Calculated properties

rubidium tetrabromozincate (#14) by r²SCAN and r²SCAN+rVV10 → highest polar longitudinal frequency 243 cm-1